Calculated properties

## Ni3Sn4 (C2/m), (001) surface, 10.0 Å film
GGA-PBEsol results
average nearest-neighbor distance: 2.537 Å
separation of the film's two opposite outermost atomic planes: 8.123 Å
shortest interatomic contact: 2.465 Å

## tetragonal MoO2, (100) facet, 4.7 Å film
GGA-PBE results
average nearest-neighbor distance: 1.911 Å
separation of the film's two opposite outermost atomic planes: 4.309 Å
shortest interatomic contact: 1.904 Å

## AlMg (R-3m), (10-10) facet, 14.0 Å film
GGA-PBEsol results
average nearest-neighbor distance: 2.879 Å
separation of the film's two opposite outermost atomic planes: 13.13 Å
shortest interatomic contact: 2.781 Å

## Ni2Co2Fe (I4/mmm), (110) facet, 7.0 Å film
GGA-PBE results
average nearest-neighbor distance: 2.420 Å
separation of the film's two opposite outermost atomic planes: 5.457 Å
shortest interatomic contact: 2.390 Å

## InGaO3 (R-3), (0001) facet, 18.8 Å film
GGA-PBEsol results
average nearest-neighbor distance: 1.986 Å
separation of the film's two opposite outermost atomic planes: 16.71 Å
shortest interatomic contact: 1.918 Å

## rutile HfO2 (P42/mnm), (100) surface, 4.8 Å film
GGA-PBEsol results
average nearest-neighbor distance: 1.952 Å
separation of the film's two opposite outermost atomic planes: 4.248 Å
shortest interatomic contact: 1.944 Å

## YScN2, (110) film, about 10 Å thick ({100} on the underlying cubic axes), with In for the outermost Y
GGA-PBE results
average nearest-neighbor distance: 2.250 Å
out-of-plane distance between the outermost atoms: 7.145 Å
separation between a replacement atom and the closest atom in the rest of the thin film: 2.365 Å

## Ga3Al2As5 (R3m), (11-20) surface, 6.1 Å film
GGA-PBE results
average nearest-neighbor distance: 2.472 Å
separation of the film's two opposite outermost atomic planes: 4.555 Å
shortest interatomic contact: 2.447 Å

## Hg2STe (R3m), (11-20) facet, 4.4 Å film
GGA-PBEsol results
average nearest-neighbor distance: 2.549 Å
separation of the film's two opposite outermost atomic planes: 3.025 Å
shortest interatomic contact: 2.471 Å

## ZnMgSSe (P3m1), (11-20) facet, 10.1 Å film
GGA-PBE results
average nearest-neighbor distance: 2.398 Å
separation of the film's two opposite outermost atomic planes: 8.728 Å
shortest interatomic contact: 2.287 Å

## Ga3Zr, (100) film, about 10 Å thick, with Cd for the outermost Ga
GGA-PBEsol results
average nearest-neighbor distance: 2.795 Å
out-of-plane distance between the outermost atoms: 8.480 Å
separation between a replacement atom and the closest atom in the rest of the thin film: 3.001 Å

## Cd2BeMg2Te5 (R3m), (11-20) facet, 4.5 Å film
GGA-PBE results
average nearest-neighbor distance: 2.649 Å
separation of the film's two opposite outermost atomic planes: 2.959 Å
shortest interatomic contact: 2.373 Å

## InAgI4 (P2/m), sheet, 3 layers
PBE+D3(BJ) results
average nearest-neighbor distance: 2.940 Å
out-of-plane distance between the outermost atoms: 16.98 Å
mean interlayer d-spacing: 6.728 Å

## C11b Cr2Al (I4/mmm), (110) surface, 4.1 Å film
GGA-PBEsol results
remark: doubtful
average nearest-neighbor distance: 2.265 Å
separation of the film's two opposite outermost atomic planes: 2.436 Å
shortest interatomic contact: 2.079 Å

## ZrHfO4 (Cmmm), (100) facet, 3.4 Å film
GGA-PBEsol results
average nearest-neighbor distance: 2.044 Å
separation of the film's two opposite outermost atomic planes: 2.561 Å
shortest interatomic contact: 2.029 Å

## Ga2NiSe4 (I-42m), (101) facet, 4.9 Å film
GGA-PBE results
average nearest-neighbor distance: 2.359 Å
separation of the film's two opposite outermost atomic planes: 3.834 Å
shortest interatomic contact: 2.321 Å

## GaIn2As3 (Imm2), (100) facet, 4.2 Å film
GGA-PBEsol results
average nearest-neighbor distance: 2.474 Å
separation of the film's two opposite outermost atomic planes: 2.682 Å
shortest interatomic contact: 2.397 Å

## CuNiFe (P3m1), (11-20) facet, 5.0 Å film
GGA-PBEsol results
average nearest-neighbor distance: 2.385 Å
separation of the film's two opposite outermost atomic planes: 3.605 Å
shortest interatomic contact: 2.366 Å

## TaVO4 (I-4m2), (100) facet, 7.7 Å film
GGA-PBEsol results
average nearest-neighbor distance: 1.912 Å
separation of the film's two opposite outermost atomic planes: 6.285 Å
shortest interatomic contact: 1.834 Å

## AlCu (P21/m), (010) surface, 6.8 Å film
GGA-PBEsol results
average nearest-neighbor distance: 2.437 Å
separation of the film's two opposite outermost atomic planes: 5.579 Å
shortest interatomic contact: 2.355 Å

## 2H-GaP, (11-20) facet, 3.9 Å film
GGA-PBE results
average nearest-neighbor distance: 2.305 Å
separation of the film's two opposite outermost atomic planes: 2.288 Å
shortest interatomic contact: 2.305 Å

## NiCu (C2/m), (110) surface, 4.8 Å film
GGA-PBE results
average nearest-neighbor distance: 2.407 Å
separation of the film's two opposite outermost atomic planes: 3.823 Å
shortest interatomic contact: 2.365 Å

## FeSb2 (Pnnm), (001) facet, 7.8 Å film
GGA-PBEsol results
remark: doubtful
average nearest-neighbor distance: 2.463 Å
separation of the film's two opposite outermost atomic planes: 6.177 Å
shortest interatomic contact: 2.430 Å

## 6R-CaGe2 (R-3m), (11-20) facet, 6.0 Å film
GGA-PBEsol results
average nearest-neighbor distance: 2.637 Å
separation of the film's two opposite outermost atomic planes: 4.561 Å
shortest interatomic contact: 2.460 Å